First-principles data

Crystal & Space group & Theory & Density of states at the Fermi level [per eV per atom] \\
\hline
CeK₃O₉Ta₂ & P3̄m1 & DFT (r2SCAN) & 0.35 \\
SnGeSe3 & P-31m & r2SCAN+rVV10 & 0.44 \\
Sc2MgN & Cmcm & DFT (r2SCAN) & 0.64 \\
AlGeY & P6̄m2 & DFT (r2SCAN) & 0.16 \\
Cr₂Rh₅ & C2/c & DFT (r2SCAN) & 1.08 \\
AuHfPt₂ & Pmmn & DFT (r2SCAN) & 0.35 \\
CeSiI & P-3m1 & r2SCAN+rVV10 & 0.39 \\
Ga₄Pd₂Sr₃ & C2/m & DFT (r2SCAN) & 0.56 \\